Computed values

- Ga2S3 in Cm, +1.6% uniaxial strain along [001]: DFT-r2SCAN average electron effective mass 0.35 m_e
- monoclinic C$_3$H$_9$ClSi in P2$_1$/m, monoclinic, pressurized to 1 GPa: rVV10 average electron effective mass 0.54 m_e
- triclinic C$_{11}$H$_{15}$AuCl$_2$N$_2$O$_2$ in P1, triclinic: rVV10 (remark: doubtful: the cell isn't fully relaxed) average electron effective mass 4.42 m_e
- C4F6 in R-3m, at 1.5 GPa: DFT (LDA) (remark: doubtful) average electron effective mass 5.22 m_e
- CaCu2Se2 in P-3m1: HSE12s average electron effective mass 0.16 m_e
- BaCdH4F8 in F222: DFT-HSE06 average electron effective mass 0.63 m_e
- rhombohedral LaSn$_2$BiO$_6$ in R$\bar{3}$, rhombohedral: optB88-vdW average electron effective mass 0.73 m_e
- 2H-YCuO$_2$, -4.5% equibiaxial strain in (0001): DFT (LDA) average electron effective mass 0.63 m_e
- tetragonal Bi$_4$Sn$_3$O$_{12}$ in I4/mmm, tetragonal, lattice parameters set to Bi$_4$Ti$_3$O$_{12}$ values: r²SCAN+D3(BJ) average electron effective mass 0.39 m_e
- orthorhombic C$_3$H$_5$N$_3$O$_8$ in Cmc2$_1$, orthorhombic, -1% equibiaxial strain in (001): rVV10 (remark: doubtful) average electron effective mass 6.40 m_e
- Pb2HFBr2 in P-4m2: DFT-PBEsol (remark: doubtful: it relaxed to a cell whose proportions differ from the given one's by over 8%) average electron effective mass 0.33 m_e
- trigonal Y$_6$O$_6$TeS$_2$ in P$\bar{3}$1m, trigonal, lattice parameters set to Sm$_6$O$_6$TeS$_2$ values: DFT-PBEsol average electron effective mass 0.51 m_e